DFT results

* freestanding HfO2 membrane with (001) faces and 6 cation layers, derived from the polar oIII polymorph (Pca2_1), polar axis c, 1×2 cell, with 1 × (F⁻ added on the positive face and O replaced by F on the negative face) per 52 Å² cell: PBEsol on r²SCAN+rVV10 geometries (remark: not checked against measurements) total energy of the corresponding bulk phase relative to the bulk m-phase (P21/c) 60.0 meV per cation, vacuum level of the positively polarized surface relative to the negatively polarized surface -0.24 eV
* Nd-substituted polar orthorhombic ZrO2 with Nd on 6.25% of cation sites and 1.56% of the O sites vacant to compensate it, stress-free, one quasi-random Zr30Nd2O63 cell, uniform polarization reversal with the polar and spacer layers swapping roles: HSE06 on r²SCAN+rVV10 geometries (remark: not checked against measurements) polarization reversal barrier 32.9 meV per formula unit
* ZrCl4 + C2H4 dissociation channel of the isolated ZrCl4(C2H4) molecule: ωB97M-V//ωB97X-D3(BJ) (remark: not checked against measurements) bond strength (BDE, 0 K) 0.22 eV
* the reaction Ta((CH3)3CN)(N(CH3)2)(NH)* → Ta((CH3)3CN)(HN(CH3)2)N* on N-terminated ε-TaN(10-11): rev-vdW-DF2 (remark: this method puts whole depositions too far uphill) reaction energy for separately adsorbed reactants and products 0.50 eV
* Si(001)/Si4O5N2 system, Si dangling bond (backed by three Si, a model of the Pb1 centre) near the interface, 1.0 Å into the Si from interface 2, total charge +1, reaction: Si-H + H in a bond of the channel → bare Si + H2: HISS + transition-state theory with a kT/h prefactor (remark: one path at one site in one model; the H2 is bound to the site; the same calculation in HSE06 missed its lab check) zero-point-corrected log10 of the reverse reaction rate in s⁻¹ at 125 °C 6.4, zero-point-corrected log10 of the reverse reaction rate in s⁻¹ at 400 °C 9.3
* aqueous H⁺ dissociation ([Cu(NO3)(H2O)3] = [Cu(NO3)(OH)]⁻ + 2 H2O + H⁺), ligand, in any protonation state: nitrate: PBE0-D3(BJ)/SMD//B3LYP-D4 with no outer waters and a literature proton hydration energy (remark: the same calculation in ωB97M-V/SMD missed its lab check; the method's mean absolute error on like measurements is 4.1 log units) acid dissociation constant (pKa) at 25 °C 7.4
* methylated amorphous SiO2 (a model of SiOCH), with 2.8 Si-CH3 and 1.4 OH per nm², methylsilane adsorbed, 1.45 nm² cell: optB88-vdW//r²SCAN+rVV10 (remark: not checked against measurements; one patch of a glass that a learned potential made; the slab may have a lower form) adsorption energy for molecular (undissociated) adsorption, negative if favourable -0.57 eV
* Al3Lu in Pm-3m, stoichiometric crystal: PBEsol + transition-state theory with r²SCAN vibrations (remark: the same calculation in r2SCAN missed its lab check on diffusion in compounds; a lower path may exist) -d ln D/d(1/k_BT) at 300 °C, D being the net-transport (not tracer) diffusivity of Lu 4.32 eV, log₁₀(D / cm² s⁻¹) for net Lu transport at 100 °C (non-tracer) -55.3, log₁₀(D / cm² s⁻¹) for net Lu transport at 300 °C (non-tracer) -35.0, log₁₀(D / cm² s⁻¹) for net Lu transport at 400 °C (non-tracer) -29.3
* Al2O3/SiO2 on Si(001), mean line of the regular Al atoms inside the amorphous Al2O3 in a stack: PBEsol ΔSCF on HSE06 geometries (remark: one small model of the interface) E_B(Al 2p) relative to the Si VBM, calibrated with one experimental line 75.62 eV
* amorphous oxide of In and Ga in the atomic ratio 1:5, O atom (of a hydroxyl; neighbours Ga at 1.97 Å (which has 6 O), In at 2.21 Å (5 O), In at 2.63 Å (5 O); H at 0.992 Å; 0.99 Å from the defect) at interstitial H (charge -1; as a hydroxyl; nearest metals Ga at 2.4 Å, Ga at 2.4 Å, In at 2.5 Å, In at 2.6 Å and Ga at 3.0 Å): r²SCAN ΔSCF (remark: a learned potential made the glass; metals trap two of the electrons, and in HSE06 such forms are almost never as stable as charge +1; without the cell's charged background, about 0.2 eV higher per unit of positive charge) O 1s XPS binding energy shift vs. the mean over O atoms in the defect-free film 0.22 eV
* Sc-doped anatase TiO2 (3 Sc substituting for Ti and 1 interstitial Sc per 12 formula units), lowest arrangement found, stress-free, space group P1, the ideal anatase cell's axes a ≤ b: PBEsol on r²SCAN+rVV10 geometries (remark: not checked against measurements) mean O Born charge Z* parallel to a -2.92 e, mean O BEC along b -2.77 e, Born effective charge along c averaged over all O ions -2.62 e
* underdense amorphous InGaZnO4 of density 5.24 g/cm³, O atom (bonded to 3 In and 1 Ga at 2.08 to 2.17 Å), defect-free, quenched sample 7: HSE06 on r²SCAN geometries (remark: such values missed their lab check; a learned potential made the glass) electric quadrupole coupling constant C_Q of the O-17 nucleus -2.77 MHz
* hydroxylated monoclinic ZrO2 (-111) surface with a bridging OH density of 4.5 nm⁻², reaction O-H* + MoOF4 → O-MoOF3* + HF, 1.33 nm² cell, gas at 10 Pa: transition-state theory on ωB97M-V//r²SCAN+rVV10 (remark: r2SCAN+rVV10 missed its lab check on sticking probabilities; a lower path may exist; includes a rearrangement of the surface) Arrhenius activation energy at 250 °C, relative to the adsorbed state 0.85 eV, lg(k/s⁻¹) for the reaction starting from the adsorbed state, 250 °C 4.7
* wurtzite Al0.67Sc0.33N with Ca on 2.08% of the cation sites and O on 2.08% of the anion sites, stress-free, one quasi-random Al31Sc16CaN47O cell: DFT-HSE06 (remark: the same calculation in r2SCAN+rVV10 missed its lab check) ε_∞ perpendicular to c 4.73, ε_zz^∞ (z ∥ c) 4.93
* bixbyite In2O3 in Ia-3: PBEsol (partly with r²SCAN force constants) + 3- and 4-phonon and isotope scattering (remark: not checked against measurements) mean inverse phonon lifetime at 0.5 THz and 300 K 3.5 ns⁻¹, mean inverse phonon lifetime at 1 THz and 300 K 13 ns⁻¹, mean inverse phonon lifetime at 1.5 THz and 300 K 31 ns⁻¹, mean inverse phonon lifetime at 2 THz and 300 K 57 ns⁻¹, mean inverse phonon lifetime at 3 THz and 300 K 120 ns⁻¹, mean inverse phonon lifetime at 4 THz and 300 K 190 ns⁻¹
* molybdenum (110) surface, bare before adsorption, with 3.6 × 10¹⁴ Cl atoms/cm² adsorbed, reaction Cl(g) → Cl(surface), 0.84 nm² cell: rev-vdW-DF2//r²SCAN+rVV10 (remark: r2SCAN+rVV10 missed its lab check) avg. reaction energy, zero to current coverage -4.45 eV